At the r²SCAN+rVV10 level, the reaction Si-O + CH3OH → Si-OCH3 + H-O of one molecule with one Si-O bond in a-Zn2SiO4 (one scissile bond (1.58 Å, chosen for a low TS), attacked Si center bound to 4 O, leaving-group O to 1 Si and 1 Zn at 136° to the scissile bond) (remark: this method missed its lab check on reaction energies; a learned potential made the glass; other bonds change too; the search is unsure in glasses with a metal; the attacked bond doesn't fully break; counted from a lower form of the glass) shows a free energy of reaction (each gas at 1 bar, 25 °C) of 0.51 eV, a free energy of reaction (each gas at 1 bar, 400 °C) of 1.24 eV and a free energy of reaction (each gas at 1 bar, 900 °C) of 2.15 eV.
According to PBE0-D3(BJ)/SMD//B3LYP-D4, Sn–N bond scission in SnF3-NHSn(OH)3 (oxidized Sn nitride surface cluster) by aqueous H2O2 with retention of the O–O bond (pathway with the entering group first bound to the metal, at 1 M etchant with 3 more explicit waters) (remark: this method missed its lab check; includes the metal's uptake of water; the metal may hold too few waters; forms with a further bridge, which can be much lower, were left out) has a Gibbs energy of the product complex relative to the separated reactants (25 °C) of -162.8 kJ/mol.